At the HSE06-D3(BJ)//r²SCAN+rVV10 with a CCSD(T) cluster correction level, the reaction O-Sn(NMe2)3* + H2S → O-Sn(NMe2)2(SH)* + HNMe2 (co-reactant's ligand exchange; following O-H* + Sn(NMe2)4 → O-Sn(NMe2)3* + HNMe2; the grafted Sn is bonded to one O of the surface) on SiO2(101) (α-cristobalite, 4.9 single silanols/nm²) (1.63 nm² cell) (remark: r2SCAN+rVV10 missed its lab check on barriers) shows an activation barrier (largest rise from a minimum to a saddle) of 0.28 eV, a transition-state energy (relative to the separated reactants) of -0.28 eV, a reverse barrier (from the adsorbed products) of 0.34 eV and an overall barrier (largest rise from any state to a later one, desorption included) of 0.28 eV.